Computed values

* Cu (copper) in Fm-3m, no. 225, Mg-F complex formed by replacing two Cu atoms with one Mg and one F, periodic simulation cell of 108 sites: r2SCAN Mg–F separation in the most stable configuration found 1.90 Å